DFT results

Task: estimate the PBE result for LuInGa2O6 (space group Cm).
Answer: mean Lu-site bond distance (CN = 6) 2.239 Å

Task: estimate the r2SCAN result for YLuSc<sub>8</sub>Ga<sub>2</sub>N<sub>12</sub> (space group C2/m, No. 12).
Answer: mean Lu-site bond distance (CN = 6) 2.263 Å